Simulation summary

r²SCAN+D3(BJ) gives tetragonal SiGe<sub>2</sub>N<sub>4</sub> (space group I-42d, #122) (remark: doubtful: it includes the strain energy of another functional's geometry) a Si<sub>3</sub>N<sub>4</sub>–Ge<sub>3</sub>N<sub>4</sub> mixing energy (I-43d endmembers as reference) of -4.069 meV atom⁻¹.